Computed values

diamond cubic Si (No. 227), substitutional Cr (Cr_Si), charge 0, spin 1, about Td symmetry, nucleus: Cr with 4 Si at 2.44 to 2.45 Å, part of the defect and with the most spin / PBEsol on HSE06 geometries (remark: transition-metal guests' couplings missed their lab check; may be spin-contaminated; the orbital term is left out, and may be large) / A_iso(⁵³Cr) 10.0 MHz / b(⁵³Cr) (hyperfine convention A∥ = a_iso + 2b) 0.00 MHz
amorphous indium gallium zinc oxide with an atomic ratio of In:Ga:Zn = 1:4:1, Ga atom (bonded to 4 O at 1.85 to 1.95 Å), defect-free, quenched sample 2 / r²SCAN with semicore states (remark: such values missed their lab check; a learned potential made the glass) / ⁷¹Ga quadrupole coupling C_Q (eQV_zz/h) 21.5 MHz
a-InGaZnO₄ surface, OH coverage 6.9 nm⁻², reaction O-H* + AlMe3 → O-AlMe2* + CH4 (first ligand exchange), 1.16 nm² cell / r²SCAN+rVV10 (remark: one patch of a glass that a learned potential made) / transition-state interatomic distance of the H–C bond made in the reaction 1.36 angstrom / transition-state interatomic distance of the Al–O bond made in the reaction 2.95 angstrom / R(O-H) in the transition-state geometry, bond broken 1.27 angstrom / R(Al-C) in the transition-state geometry, bond broken 2.14 angstrom / lower bound on the TS imaginary frequency 985 cm⁻¹
gaseous SrCl2⁻, doublet, anion of: strontium dichloride / ωB97X-D3(BJ) / central atom–ligand distance d(Sr–Cl) 2.675 angstrom / bond angle ∠(Cl–Sr–Cl) 120 deg
amorphous indium gallium zinc oxide with an atomic ratio of In:Ga:Zn = 3:2:1, O atom (neighbours Ga at 1.85 Å (which has 3 O), Zn at 1.92 Å (4 O), In at 2.13 Å (5 O); 3.26 Å from the defect) at an O vacancy holding two H (charge +1; as H2; the missing O was bonded to 2 In, 1 Ga and 1 Zn; nearest metals Ga at 2.0 Å, Zn at 2.6 Å, In at 2.8 Å, In at 3.1 Å and In at 3.6 Å) / r²SCAN (remark: a learned potential made the glass; it may ionize in a larger cell; this form is never the stable one in HSE06) / s-orbital spin population in the atom's PAW sphere 0.011 electrons / p component of the local spin magnetization in the PAW sphere 0.049 electrons
SiO₂ on polar Al₀.₂₅Ga₀.₇₅N surfaces, mean line of the regular Ga atoms inside the Al0.25Ga0.75N in a stack / PBEsol ΔSCF on HSE06 geometries (remark: one small model of the interface) / Ga 2p binding energy measured from the Al₀.₂₅Ga₀.₇₅N valence-band maximum minus that of gaseous GaCl₃ measured from the vacuum level -10.31 eV
amorphous Si3N4 with 4.3 NH2 and 4.3 NH per nm², reaction MoOF4 → MoOF3* + F* at a full inhibitor layer of acetylacetone (enol) (bound by Hacac + NH2* → C5H7O2* + NH3; 3.4 per nm²), less one molecule per cell,, 1.16 nm² cell, gas at 10 Pa / transition-state theory on HSE06-D3(BJ)//r²SCAN+rVV10 (remark: not checked against measurements; an unconfirmed saddle; its edge-sharing tetrahedra may be unusually reactive; one patch of a glass that a learned potential made; other bonds change too; the slab has a lower form; with estimated vibrations) / decadic logarithm of the rate coefficient in s⁻¹ for reaction out of the adsorbed state at 400 °C -4.9
amorphous In-Zn oxide (In:Zn = 1:3), Zn atom (bonded to 3 O; to 4 O without the defect; 1.72 Å from the defect) at an O vacancy (charge 0; the missing O was bonded to 1 In and 3 Zn; nearest metals Zn at 1.7 Å, In at 1.9 Å, Zn at 2.1 Å, Zn at 2.4 Å and Zn at 3.2 Å) / HSE06 on r²SCAN geometries (remark: such values missed their lab check; a learned potential made the glass; it may ionize in a larger cell) / ⁶⁷Zn quadrupole coupling constant (C_Q) 22.6 MHz
bond scission of adsorbed CH₃C(O)NC that gives CH₂C(O)NC* and H* on nickel (111) / rev-vdW-DF2 / d(C–H) at the transition state for the bond being cleaved 1.47 angstrom / rigid-slab imaginary frequency at the first-order saddle point, given as a positive number 843 cm⁻¹ / net QTAIM charge on the adsorbate in the transition state -0.91 e / change in forward activation energy on including zero-point energy -0.19 eV
Ta(NMe2)5 adsorbed on bare cubic TaN(100), distorted, coverage 0.65 per nm², intact / r²SCAN+rVV10 (remark: partly dissociated, with a bond stretched by over 18%; the thin slab distorts; the surface is metastable, as it has a lower form) / shortest N(adsorbate)-Ta(surface) bond length 2.23 angstrom / shortest H(adsorbate)-Ta(surface) bond length 2.23 angstrom / shortest Ta(adsorbate)-N(surface) bond length 2.09 angstrom / largest change in Ta-N bond length on adsorption 0.468 angstrom / largest change in C-N bond length on adsorption 0.029 angstrom / largest change in C-H bond length on adsorption -0.019 angstrom
isolated neutral In–Tl diatomic system, lowest electronic state found, spin-unrestricted / scalar-relativistic r²SCAN / ⟨S²⟩ value at R = 0.4 Å 2.01 / ⟨S²⟩ value at R = 0.45 Å 0.00 / ⟨S²⟩ value at R = 0.5 Å 0.00 / ⟨S²⟩ value at R = 0.6 Å 2.01 / ⟨S²⟩ value at R = 0.7 Å 0.00 / ⟨S²⟩ value at R = 0.8 Å 0.00
B4C (Cm), interstitial Si, with the pure elements as reservoirs / rev-vdW-DF2 with HSE06 band edges (remark: a lower state may be missing; the guest may have taken a host atom's site; not checked against measurements) / formation energy for E_F in the middle of the band gap 5.80 eV / preferred defect charge q with the electron chemical potential at mid-gap 0.00 e
OH-covered amorphous SiO₂ (4.1 nm⁻²), etch step (*O)2Si(OH)2 + H2O(g) → (*O)Si(OH)3 + *OH (H2O breaking the Si-O back bond), at a site where one Si atom starts bonded to O at 1.60, O at 1.63, O at 1.64, O at 1.64 Å, 1.45 nm² cell / r²SCAN+rVV10 (remark: one patch of a glass that a learned potential made; one site of one small amorphous model; the surface is metastable, as it has a lower form) / QTAIM charge of the reacting Si atom in the transition state 3.33 e / QTAIM charge of the reacting H atom in the transition state 0.67 e
amorphous Al2O3 with 7.2 OH per nm², F atom (bonded to C; one of 6 alike) of intact adsorbed hexafluoroacetylacetone (enol), coverage 0.90 per nm² / r²SCAN+rVV10 (remark: one small patch, and a learned potential made the glass; the surface is metastable, as it has a lower form) / internuclear distance of the fluorine-carbon bond 1.33 angstrom / perpendicular height above the outermost heavy atom of the adsorbate-free substrate 2.9 angstrom
Br⁺ + Sb + 2e⁻ channel in the electron ionization of gas-phase SbBr / ωB97M-V//ωB97X-D3(BJ) (remark: not checked against measurements) / thermodynamic threshold energy at 0 K 14.29 eV
C₂H₄_ads → CH₂CH_ads + H_ads on silicon-terminated TiSi₂(111) with the C54 structure / optB88-vdW//rev-vdW-DF2 (remark: not checked against measurements) / reaction energy E_rxn, non-interacting separate adsorbates -0.02 eV
pristine Ru(0001), reaction Ru(acac)2(CO)2 → Ru(acac)2(CO)* + CO* (Ru(acac)2(CO)2 = bis(acetylacetonato)dicarbonylruthenium), 1.57 nm² cell / rev-vdW-DF2//r²SCAN+rVV10 (remark: not checked against measurements) / reaction energy from the separated reactants to the adsorbed products, with the surface annealed -3.45 eV
ZrO₂ (polar orthorhombic Pca2₁) doped with Ca on 3.12% of the cation sublattice and charge-balanced by vacancies on 1.56% of O sites, (001) film at -1% biaxial strain, one quasi-random Zr31CaO63 cell / r²SCAN+rVV10 (remark: not checked against measurements) / mean strain-clamped static permittivity, electronic plus ionic 24.2 / ε_zz^S (static, z along the film normal) 27.2 / orientationally averaged ε_∞ 4.99 / ε_11^S (static, a = long axis) 20.6 / ε_22(0), electronic plus ionic, at fixed strain 24.8 / ε_c at fixed strain (static, polar axis) 27.2
defect of charge +2 consisting of holes self-trapped as a peroxide in an amorphous oxide of indium, gallium and zinc in the atomic ratio 2:1:2, mean over sites at the top of the valence band / HSE06 (relaxed in HSE06) (remark: a learned potential made the glass; not checked against measurements, and a related check on crystals missed) / correlation energy U -0.57 eV
thermal ALD of Mo on Mo(110) from MoF6, then (CH3)3CNH2, doses: 10 Pa for 2 s then 100 Pa for 10 s, with 5 s purges / a mean-field microkinetic model on optB88-vdW//rev-vdW-DF2 (worse than guessing on published processes) (remark: this model missed its lab check; no growth of Mo, with solid MoF3 favoured; that may be false, as this functional puts deposition too far uphill) / net growth per cycle of molybdenum at a deposition temperature of 100 °C 0.00 atoms/nm² / net growth per cycle of molybdenum at a deposition temperature of 200 °C 0.00 atoms/nm² / net growth per cycle of molybdenum at a deposition temperature of 300 °C 0.00 atoms/nm² / net growth per cycle of molybdenum at a deposition temperature of 400 °C 0.00 atoms/nm²
one N atom replacing one O atom in amorphous In-Ga-Zn oxide (In:Ga:Zn atomic ratio 2:1:1), at an O site originally bonded to Zn at 1.91 Å, Zn at 1.95 Å, In at 2.18 Å, In at 2.28 Å, Fermi level at the conduction band minimum, against ½N2 and ½O2 / DD-PBE0 (remark: a learned potential made the glass; not checked against measurements, and a related check on crystals missed; a single hole may be bound too weakly; one site in one model) / formation energy at charge 0 4.78 eV
gaseous Mo(EtCp)(NO), name: (ethylcyclopentadienyl)(nitrosyl)molybdenum / B2GP-PLYP-D3(BJ)//ωB97X-D3(BJ) (remark: a ground state's spin is unsure; spin-contaminated) / electronic energy of the singlet state with respect to the triplet state -0.86 eV / electronic energy of the quintet relative to the triplet 0.28 eV
zinc blende GaN with As on 8.33% of the anion sites, stress-free, Ga48N44As4 cell / GGA-PBEsol (remark: not checked against measurements) / a-axis lattice constant 4.589 angstrom
interstitial O at the asymmetric 52.2° grain boundary (3 -4 0)/(2 -11 10) (Σ75) in CsCl-type NiAl, site ranked 2 of 141 from the most stable by a learned potential, 0.81 solute atoms per nm² / r²SCAN (remark: may depend on the cell's size) / min. O-Al interatomic distance, d_min 1.83 angstrom / atomic volume of the O solute (Voronoi) 10.2 Å^3
gaseous Ir(C2H4), name: (ethylene)iridium / ωB97M-V//ωB97X-D3(BJ) (remark: a ground state's spin is unsure; spin-contaminated) / contribution of iridium 5d atomic orbitals to the molecular orbital holding the excess electron in the relaxed anion 98 % / excess-electron orbital RMS radius (optimised anion) 1.1 angstrom
gaseous Au(PH3), name: (phosphine)gold / binary-encounter-Bethe (BEB) theory on Hartree-Fock orbitals with an ωB97M-V threshold (remark: not checked against measurements; Hartree-Fock's electronic state may differ from DFT's) / total electron ionization cross section at 8 eV 0.441 Å² / total electron ionization cross section at 10 eV 0.980 Å² / total electron ionization cross section at 12 eV 1.54 Å² / total electron ionization cross section at 15 eV 2.83 Å² / total electron ionization cross section at 20 eV 5.23 Å² / total electron ionization cross section at 30 eV 8.33 Å²
W adsorbed on free-standing single-layer 2H-MoSe₂ / HSE06 (remark: the same atoms are lower as another defect; not checked against measurements) / binding energy of the free neutral atom to the sheet (positive if bound) 1.66 eV
baddeleyite (ZrO₂), F–H defect pair (F_O–Hᵢ), charge +1, spin 1/2, on the O site with 3 Zr at a mean 2.09 Å, about C1 symmetry, nucleus: Zr with 7 O at 2.08 to 2.25 Å, 3.25 Å from the atom with the most spin / r²SCAN on HSE06 geometries (remark: hardly checked against measurements for such a metal; this charge is never the stable one; much of the isotropic part may be the PAW potential's error; the isotropic part is numerically unsure by about 3 MHz; the orbital term is left out, and may be large; the isotropic part lacks core polarization; in a test radical the isotropic part was over 25% off the all-electron value) / isotropic component of the ⁹¹Zr hyperfine tensor 21.7 MHz
P21/c monoclinic phase of ZrO₂ with Ga dopants at 12.5% of cation sites and charge-neutralizing O vacancies at 3.12% of sites, clamped to the polar phase's (111) plane at -2% biaxial strain, in its own lowest orientation, one quasi-random Zr28Ga4O62 cell / r²SCAN+rVV10 (remark: the monoclinic phase is strongly distorted) / volume per cation site 34.53 Å^3 / mean biaxial stress (tension positive) -2.3 GPa
an O vacancy near the interface of SiO2 on the polar faces of GaN, 4.8 Å into the amorphous SiO2 from interface 2, the N face, (000-1), of GaN against SiO2, at a site bonded to 2 Si / r²SCAN (remark: one site in one model; a metastable level in HSE06; a nearby site is lower; a lower state of another sort isn't counted; the same calculation in HSE06 missed its lab check) / ε(+2/+1) − E_VBM, GaN 0.84 eV
a-InGaO (In:Ga = 1:2), O atom (bonded to 3 Ga; 2.78 Å from the defect) at an O vacancy (charge +2; the missing O was bonded to 2 In and 1 Ga; nearest metals Ga at 2.1 Å, In at 2.4 Å, In at 2.7 Å, Ga at 3.0 Å and Ga at 3.4 Å) / r²SCAN (remark: not checked against measurements; a learned potential made the glass; without the cell's charged background, about 0.2 eV higher per unit of positive charge; with the core hole its sign may differ) / ΔE_B(O 1s, initial state) with respect to the pristine-film O average 0.84 eV / initial-state ΔBE(O 1s) vs. the same atom without the defect 0.23 eV
amorphous indium gallium zinc oxide with an atomic ratio of In:Ga:Zn = 1:3:2, O atom (bonded to 2 Ga and 2 Zn at 1.89 to 2.25 Å), defect-free, quenched sample 4 / r²SCAN (remark: such values missed their lab check; a learned potential made the glass) / ¹⁷O quadrupole coupling constant (C_Q) -2.40 MHz / η_Q 0.40